| crystal | space group | functional | result |
|---|---|---|---|
| CaLa$_2$Te$_2$ | #127 | r2SCAN+rVV10 | La 5d PDOS per atom integrated over occupied states 2.5; mean energy of the filled lanthanum 5d states measured from the Fermi level -2.43 eV; La 4f PDOS per atom integrated over occupied states 0.1; mean energy of the filled lanthanum 4f states measured from the Fermi level -2.17 eV; Te 5s PDOS per atom integrated over occupied states 1.6; mean energy of the filled tellurium 5s states measured from the Fermi level -12.46 eV |
| CuPt4Se8 | F-43m | r²SCAN | Cu 3d PDOS per atom integrated over occupied states 9.7; mean energy of the filled copper 3d states measured from the Fermi level -2.89 eV; Pt 5d PDOS per atom integrated over occupied states 8.5; mean energy of the filled platinum 5d states measured from the Fermi level -4.68 eV; Se 4p PDOS per atom integrated over occupied states 4.4; mean energy of the filled selenium 4p states measured from the Fermi level -4.37 eV |
| Y$_4$InSnN | #63 | r²SCAN | Sn 5s PDOS per atom integrated over occupied states 1.4; mean energy of the filled tin 5s states measured from the Fermi level -7.66 eV; Sn 5p PDOS per atom integrated over occupied states 3.3; mean energy of the filled tin 5p states measured from the Fermi level -2.14 eV; N 2p PDOS per atom integrated over occupied states 4.1; mean energy of the filled nitrogen 2p states measured from the Fermi level -3.94 eV |
| Zr$_2$Rh$_3$Si$_4$ | #64 | r²SCAN | Zr 4d PDOS per atom integrated over occupied states 3.2; mean energy of the filled zirconium 4d states measured from the Fermi level -2.57 eV; Rh 4d PDOS per atom integrated over occupied states 8.4; mean energy of the filled rhodium 4d states measured from the Fermi level -3.53 eV; Si 3p PDOS per atom integrated over occupied states 2.8; mean energy of the filled silicon 3p states measured from the Fermi level -4.11 eV |
| MgMn$_2$Fe$_2$(PO$_4$)$_4$ | #6 | r2SCAN+U | O 2p PDOS per atom integrated over occupied states 5.1; mean energy of the filled oxygen 2p states measured from the Fermi level -4.79 eV |
| YScSe$_2$ | #166 | r²SCAN | Y 4d PDOS per atom integrated over occupied states 2.2; Sc 3d PDOS per atom integrated over occupied states 2.0; mean energy of the filled scandium 3d states measured from the Fermi level -3.13 eV; Se 4p PDOS per atom integrated over occupied states 4.7; mean energy of the filled selenium 4p states measured from the Fermi level -5.32 eV |
| C17H12FN3OS2 | P-1 | r2SCAN+rVV10 | N 2p PDOS per atom integrated over occupied states 3.4; nitrogen 2p band centre (filled states only, valence band top at zero) -4.71 eV; S 3p PDOS per atom integrated over occupied states 3.9; sulfur 3p band centre (filled states only, valence band top at zero) -3.06 eV; F 2p PDOS per atom integrated over occupied states 5.3; fluorine 2p band centre (filled states only, valence band top at zero) -6.01 eV |
| LaFe$_2$Ga$_2$B | #123 | r²SCAN | Ga 4s PDOS per atom integrated over occupied states 1.1; mean energy of the filled gallium 4s states measured from the Fermi level -6.65 eV; Ga 4p PDOS per atom integrated over occupied states 2.2; mean energy of the filled gallium 4p states measured from the Fermi level -2.86 eV; B 2p PDOS per atom integrated over occupied states 2.5; mean energy of the filled boron 2p states measured from the Fermi level -3.20 eV |
| Ba$_3$Pd$_3$Ge | #63 | r²SCAN | Ge 4p PDOS per atom integrated over occupied states 3.4; mean energy of the filled germanium 4p states measured from the Fermi level -2.28 eV |
| CaLaMnNbO$_6$ | #7 | r2SCAN+U | Nb 4d PDOS per atom integrated over occupied states 2.5; niobium 4d band centre (filled states only, valence band top at zero) -4.90 eV; O 2p PDOS per atom integrated over occupied states 5.0; oxygen 2p band centre (filled states only, valence band top at zero) -3.43 eV |
| Sc$_5$Co$_2$Sb | #140 | r²SCAN | Sc 3d PDOS per atom integrated over occupied states 1.9; mean energy of the filled scandium 3d states measured from the Fermi level -1.61 eV; Co 3d PDOS per atom integrated over occupied states 7.9; mean energy of the filled cobalt 3d states measured from the Fermi level -1.95 eV; Sb 5s PDOS per atom integrated over occupied states 1.6; mean energy of the filled antimony 5s states measured from the Fermi level -10.15 eV |
| Ca$_2$Pd$_4$BiSb$_3$ | #115 | r²SCAN | Sb 5s PDOS per atom integrated over occupied states 1.7; mean energy of the filled antimony 5s states measured from the Fermi level -9.77 eV; Sb 5p PDOS per atom integrated over occupied states 3.8; mean energy of the filled antimony 5p states measured from the Fermi level -3.32 eV |
| TiVWCr | #216 | r²SCAN | Ti 3d PDOS per atom integrated over occupied states 2.9; mean energy of the filled titanium 3d states measured from the Fermi level -1.66 eV; V 3d PDOS per atom integrated over occupied states 3.9; mean energy of the filled vanadium 3d states measured from the Fermi level -1.62 eV; W 5d PDOS per atom integrated over occupied states 5.1; mean energy of the filled tungsten 5d states measured from the Fermi level -2.29 eV |
| Sr$_6$PdPt$_2$ | #162 | r²SCAN | Pd 4d PDOS per atom integrated over occupied states 9.8; mean energy of the filled palladium 4d states measured from the Fermi level -2.65 eV; Pt 5d PDOS per atom integrated over occupied states 9.6; mean energy of the filled platinum 5d states measured from the Fermi level -2.86 eV |
| GaPO$_2$S$_2$ | #1 | r²SCAN | O 2p PDOS per atom integrated over occupied states 4.9; oxygen 2p band centre (filled states only, valence band top at zero) -4.33 eV; S 3p PDOS per atom integrated over occupied states 4.4; sulfur 3p band centre (filled states only, valence band top at zero) -2.17 eV |
| MgZr$_4$InN$_2$ | #187 | r²SCAN | N 2p PDOS per atom integrated over occupied states 4.0; mean energy of the filled nitrogen 2p states measured from the Fermi level -5.37 eV |
| MgZn$_2$In | #123 | r²SCAN | Zn 3d PDOS per atom integrated over occupied states 10; mean energy of the filled zinc 3d states measured from the Fermi level -7.69 eV; In 5s PDOS per atom integrated over occupied states 1.7; mean energy of the filled indium 5s states measured from the Fermi level -5.84 eV; In 5p PDOS per atom integrated over occupied states 3.3; mean energy of the filled indium 5p states measured from the Fermi level -3.39 eV |
| Zr$_{10}$Ge$_7$ | #162 | r²SCAN | Zr 4d PDOS per atom integrated over occupied states 3.1; mean energy of the filled zirconium 4d states measured from the Fermi level -1.78 eV; Ge 4s PDOS per atom integrated over occupied states 1.3; mean energy of the filled germanium 4s states measured from the Fermi level -8.70 eV; Ge 4p PDOS per atom integrated over occupied states 3.0; mean energy of the filled germanium 4p states measured from the Fermi level -2.62 eV |
| Ag$_2$GaAl | #25 | r²SCAN | Al 3p PDOS per atom integrated over occupied states 2.3; mean energy of the filled aluminum 3p states measured from the Fermi level -4.20 eV |
| Ti2WSn | P4/mmm | r²SCAN | Ti 3d PDOS per atom integrated over occupied states 2.9; mean energy of the filled titanium 3d states measured from the Fermi level -1.90 eV; W 5d PDOS per atom integrated over occupied states 5.2; mean energy of the filled tungsten 5d states measured from the Fermi level -2.06 eV; Sn 5s PDOS per atom integrated over occupied states 1.3; mean energy of the filled tin 5s states measured from the Fermi level -8.51 eV |
| Ca$_2$Au$_3$Al$_2$ | #63 | r²SCAN | Au 5d PDOS per atom integrated over occupied states 9.7; mean energy of the filled gold 5d states measured from the Fermi level -5.23 eV; Al 3p PDOS per atom integrated over occupied states 2.6; mean energy of the filled aluminum 3p states measured from the Fermi level -3.36 eV |
| C11H14Cl2N2Sn | P-1 | r2SCAN+rVV10 | Sn 5p PDOS per atom integrated over occupied states 1.4; tin 5p band centre (filled states only, valence band top at zero) -3.32 eV; C 2p PDOS per atom integrated over occupied states 2.9; carbon 2p band centre (filled states only, valence band top at zero) -4.41 eV; Cl 3p PDOS per atom integrated over occupied states 5.6; chlorine 3p band centre (filled states only, valence band top at zero) -1.23 eV |
| TaPt$_3$Cu | #15 | r²SCAN | Ta 5d PDOS per atom integrated over occupied states 3.9; mean energy of the filled tantalum 5d states measured from the Fermi level -3.52 eV; Pt 5d PDOS per atom integrated over occupied states 8.9; mean energy of the filled platinum 5d states measured from the Fermi level -3.78 eV; Cu 3d PDOS per atom integrated over occupied states 9.7; mean energy of the filled copper 3d states measured from the Fermi level -2.81 eV |
| C$_{10}$H$_{11}$N$_3$O$_2$ | #2 | r2SCAN+rVV10 | C 2p PDOS per atom integrated over occupied states 2.7; carbon 2p band centre (filled states only, valence band top at zero) -5.01 eV; H 1s PDOS per atom integrated over occupied states 0.7; hydrogen 1s band centre (filled states only, valence band top at zero) -5.35 eV; O 2p PDOS per atom integrated over occupied states 4.4; oxygen 2p band centre (filled states only, valence band top at zero) -3.89 eV |
| Ca$_5$Mn$_8$O$_{13}$ | #160 | r2SCAN+U | Mn 3d PDOS per atom integrated over occupied states 5.2; manganese 3d band centre (filled states only, valence band top at zero) -2.55 eV; O 2p PDOS per atom integrated over occupied states 5.3; oxygen 2p band centre (filled states only, valence band top at zero) -3.14 eV |
| NaV2O4 | Pmmn | r2SCAN+U | V 3d PDOS per atom integrated over occupied states 3.0; vanadium 3d band centre (filled states only, valence band top at zero) -3.61 eV; O 2p PDOS per atom integrated over occupied states 5.0; oxygen 2p band centre (filled states only, valence band top at zero) -4.62 eV |
| orthorhombic perovskite MgTiO$_3$ | - | r²SCAN | Ti 3d PDOS per atom integrated over occupied states 2.0; titanium 3d band centre (filled states only, valence band top at zero) -3.28 eV; O 2p PDOS per atom integrated over occupied states 5.1; oxygen 2p band centre (filled states only, valence band top at zero) -2.27 eV |
| NaAcPdO$_3$ | #71 | r²SCAN | O 2p PDOS per atom integrated over occupied states 4.8; oxygen 2p band centre (filled states only, valence band top at zero) -2.88 eV |
| Ti$_{12}$AlSn$_3$ | #47 | r²SCAN | Sn 5p PDOS per atom integrated over occupied states 3.4; mean energy of the filled tin 5p states measured from the Fermi level -3.07 eV |
| spiroffite-type Co$_2$Te$_3$O$_8$ | - | r2SCAN+U | Co 3d PDOS per atom integrated over occupied states 7.2; cobalt 3d band centre (filled states only, valence band top at zero) -2.40 eV; Te 5s PDOS per atom integrated over occupied states 1.4; tellurium 5s band centre (filled states only, valence band top at zero) -8.73 eV; Te 5p PDOS per atom integrated over occupied states 1.9; tellurium 5p band centre (filled states only, valence band top at zero) -4.64 eV |
| CrFe$_{12}$Ge$_3$ | #221 | r²SCAN | Ge 4p PDOS per atom integrated over occupied states 3.4; mean energy of the filled germanium 4p states measured from the Fermi level -4.67 eV |
| CsRbNa2I4 | P2/m | r2SCAN+rVV10 | Cs 5p PDOS per atom integrated over occupied states 6.0; cesium 5p band centre (filled states only, valence band top at zero) -7.05 eV; Rb 4p PDOS per atom integrated over occupied states 6.0; rubidium 4p band centre (filled states only, valence band top at zero) -9.74 eV; I 5p PDOS per atom integrated over occupied states 5.7; iodine 5p band centre (filled states only, valence band top at zero) -0.69 eV |